Calculated properties

Mo(CO)6 adsorbed on a-Si3N4 surface at coverages of 4.3 nm⁻² for F and 4.3 nm⁻² for NH (simulation cell cross-section 1.16 nm²) was studied in rev-vdW-DF2//r2SCAN+rVV10 (remark: not checked against measurements; one patch of a glass that a learned potential made; the slab has a lower form), where its adsorption energy of the intact molecule, negative when bound equals -0.49 eV.

Within r2SCAN+rVV10, polar Pca2₁ ZrO2 with cation-site fractions of 6.25% Sc and 3.12% Mo (fully relaxed, one Zr29Sc2MoO64 special quasirandom structure (SQS), single-domain, x_1 along the long axis and x_3 along P, with P referenced to fluorite) (remark: not checked against measurements) is found to have a 33 component of the piezoelectric stress tensor e of -1.90 C m⁻², a 31 component of the piezoelectric stress tensor e of -2.31 C m⁻², a 32 component of the piezoelectric stress tensor e of -2.19 C m⁻², a 15 component of the piezoelectric stress tensor e of -0.33 C m⁻² and a 24 component of the piezoelectric stress tensor e of 0.74 C m⁻².